Calculated properties

Compound & Space group & Theory & Remark & DOS within ~0.4 eV of EF [states/eV per atom] & Spin polarization near the Fermi level [%] \\
\hline
Br6Cs2MgTi & #164 & optB88-vdW & doubtful & 0.347 & 100 \\